crystal & case & functional & remark & result \\
\hline
bare (0001) facet of β-phase Si3N4 & band of the wag of CH2 bonded to C and N (2 modes per cell) at the reacting site after the step Hf(NEtMe)4 → Hf(NEtMe)3* + NEtMe*, A_cell = 1.5 nm² & rev-vdW-DF2 & such values missed their lab check in r2SCAN+rVV10; the product may have lower forms & harmonic wavenumber (intensity-weighted mean) 1342 cm-1 \\
a-HfO2 (6.7 OH/nm²) & band of the antisymmetric Hf-O stretch of OH bonded to two Hf (one mode per cell), A_cell = 1.2 nm² & rev-vdW-DF2 & such values missed their lab check in r2SCAN+rVV10; one small patch, and a learned potential made the glass; less sure, as it couples to atoms that were held & harmonic wavenumber 614 cm-1 \\
OH-terminated α-cristobalite SiO2(101) with 4.9 single Si-OH groups per nm² & band of the C-H stretch of CH bonded to two C (5 modes per cell) at the reacting site after the step O-H* + SiPh(OMe)3 → O-SiPh(OMe)2* + MeOH, A_cell = 1.6 nm² & PBEsol & such values missed their lab check in r2SCAN+rVV10; the product may have lower forms & harmonic wavenumber (intensity-weighted mean) 3090 cm-1 \\
Si(111) slab with a single H atom adsorbed on every top-layer atom & band of the Si-H stretch of SiH bonded to three Si (9 modes per cell), A_cell = 1.2 nm² & PBEsol & - & harmonic wavenumber (intensity-weighted mean) 2094 cm-1 \\